Calculations on a C atom (in C7H15N2, which has no bond to the surface; bonded to N and 2 C; one of 2 alike) of reacted N,N'-dimethyl-2,4-pentanediimine (enamine) (turned into C7H15N2 (with H from the slab, with no bond to the surface)) on silanol-terminated SiO2 (α-cristobalite, (101) face) with 4.9 single ≡Si–OH sites per nm² (coverage 0.61 per nm²) with PBEsol ΔSCF on r2SCAN+rVV10 geometries (remark: not checked against measurements; other products may be lower) yield a core-level C 1s binding-energy shift (relative to C bonded to N and 2 C in gaseous Hnacnac, 1.34, 1.38 and 1.50 Å from its heavy neighbours) of 1.16 eV.
Calculations on a C atom (bonded to 3 H and C; one of 2 alike) of intact adsorbed acetone on bare (0001)-oriented ruthenium surface (coverage 0.99 per nm²) with r2SCAN ΔSCF on r2SCAN+rVV10 geometries (remark: not checked against measurements) yield a core-level C 1s binding-energy shift (relative to C bonded to 3 H and C in gaseous acetone, after adding the adsorbate-free surface's work function) of -1.67 eV, an initial-state part of the C 1s shift (relative to C bonded to 3 H and C in gaseous acetone, after adding the adsorbate-free surface's work function) of 0.96 eV and a final-state (screening) part of the C 1s shift (relative to C bonded to 3 H and C in gaseous acetone, after adding the adsorbate-free surface's work function) of -2.63 eV.